Simulation summary

We ran PBEsol on a rubidium dopant on a potassium site in perovskite KVF₃ [Pm-3m] (site fraction 1/8) (remark: not the ground state) and found that its cell spin magnetic moment is 24 Bohr magnetons and its maximum local spin moment is 2.348 Bohr magnetons.
When Cl_{Se} in Al2CdS3Se [P1] (1 in 5) is calculated with PBEsol, the substitutional energy is 1.07 eV.
When Pd3Ni5 [R-3m] is calculated with rMS-RPBEl, the DOS within ~0.4 eV of E_F is 0.853 states/eV per atom, the spin polarization near the Fermi level is -55.62 % and the maximum local spin moment is 0.951 Bohr magnetons.
When a (11-20)-oriented surface of Au2GaScZn2 [P-3m1] (8.9 Å film) is calculated with PET-OMAD-S (machine-learned potential), the specific surface energy is 1.08 J/m^2.
We ran r2SCAN+D3(BJ) on ordered InGaTe0.5S2.5 [Cm] and found that its harmonic mean of the directional hole effective masses is 0.480 mₑ, its median of the optical transition energies is 5.628 eV and its formation energy referenced to the Cmc21 phases of InGaS3 and InGaTe3 is 14.71 meV atom⁻¹.
When Ca2Cu3Ge [P6_3/mmc] is calculated with PBEsol, the softest optical mode frequency at q = 0 (negative if unstable) is 90.14 cm-1.
We ran r2SCAN+rVV10 on neutral V_{F} (site 3 of 6) in BaBi2F12 [P-1] (30-atom cell) and found that its cell spin magnetic moment is 1 Bohr magnetons and its maximum local spin moment is 0.240 Bohr magnetons.
We ran HISS on LuAgTe2 [P-421m] and found that its calculated band gap E_g is 1.68 eV.
We ran PBEsol+SOC on a (110)-oriented surface of Co2InTa [Fm-3m] (4.3 Å film) and found that its E_vac − E_F is 4.48 eV.
When LiMg3W2Pd18 [I4mm] is calculated with PBEsol, the formation energy from the elements is -0.32 eV per atom.
We ran r2SCAN on a (110)-oriented surface of Al2LuNi [Cmcm] (11.1 Å film) and found that its calculated band gap E_g is 0.00 eV.
When ordered CdS0.4Se0.6 [Imm2] is calculated with PBEsol, the atomic volume is 26.8 Å3/atom.
When Ga2PdSrZn [I-4m2] is calculated with PBEsol, the bulk modulus B is 70 GPa.
We ran RS-DDH on neutral V_{Te} in OSeTe [P2_1/m] (24-atom cell) and found that its calculated largest energy gap near the Fermi level is 1.252 eV and its calculated E_LUMO − E_HOMO is 1.252 eV.
When a (100)-oriented surface of Ge2Ni2Np [I4/mmm] (4.0 Å film) is calculated with HSE06 (remark: not the ground state; doubtful: it includes the strain energy of another functional's geometry), the specific surface energy is 1.25 J/m^2.
We ran r2SCAN on a (010)-oriented surface of CuLaSrTe3 [P2_1/m] (6.6 Å film) and found that its calculated band gap E_g is 1.07 eV.